Calculated properties

Q: What does r²SCAN give for the (11-26) surface of CaSn(BO3)2 in R-3?
A: The specific surface energy is 1.01 J m⁻².

Q: What does r²SCAN give for the (310) surface of B2 TiOs in Pm-3m?
A: The specific surface energy is 3.49 J m⁻².

Task: estimate the r²SCAN result for a (010) slab of double perovskite Y2NiRuO6.
Answer: specific surface energy 1.59 J m⁻²

Task: estimate the r2SCAN+rVV10 result for the (105) surface of Sn4SbTe3 in I4/mmm.
Answer: specific surface energy 0.41 J m⁻²

Task: estimate the PBEsol result for a (102) slab of α-NbPt3.
Answer: specific surface energy 2.38 J m⁻²

Q: What does r²SCAN give for a (111) slab of Zr3TaN2 in Cmcm, orthorhombic?
A: The specific surface energy is 2.39 J m⁻².

Task: estimate the r²SCAN result for a (101) slab of defect chalcopyrite ZnAl2Te4.
Answer: specific surface energy 0.46 J m⁻²

Experiment gives V (bcc, Im-3m) a mean surface energy of 2.5 J/m².
Q: What does r²SCAN give for a (321) slab of bcc V?
A: The specific surface energy is 2.89 J m⁻².